Calculated properties

r²SCAN predicts that the (100) surface of Mg4CuGa [I422] (ending in 2 Mg over CuGa) has a work function Φ of 3.50 eV.
HSE gives W on Si's site in Si2ON2 [Cmc21] a ZPL energy for electron capture by the +1 charge state of 3.68 eV, a structural relaxation energy after a defect of charge +1 captures an electron of 0.92 eV, an average phonon energy for electron capture in charge state +1 of 110 meV, a Huang–Rhys factor S (lower bound, electron capture, q = +1) of 8.3, a classical energy barrier to non-radiative electron capture by the defect in charge state +1 of 2.08 eV and a PL peak position for radiative electron capture by the +1 charge state of 2.76 eV.
HSE gives a nearest-neighbor N_{C}–Mg_{Si} pair in 4H-SiC [P63mc] a complex binding energy (positive = bound) for (Mg_{Si}-N_{C}) (q = +1) formed from Mg_{Si} (q = 0) + N_{C} (q = +1) of 1.18 eV, a complex binding energy (positive = bound) for (Mg_{Si}-N_{C}) (q = 0) formed from Mg_{Si} (q = -1) + N_{C} (q = +1) of 1.58 eV and a complex binding energy (positive = bound) for (Mg_{Si}-N_{C}) (q = -1) formed from Mg_{Si} (q = -2) + N_{C} (q = +1) of 2.04 eV.
HSE gives a (311)-oriented BiS2 surface [C2/m] (terminated by S over S and Bi, from the bulk band edges) an electron affinity of 4.12 eV.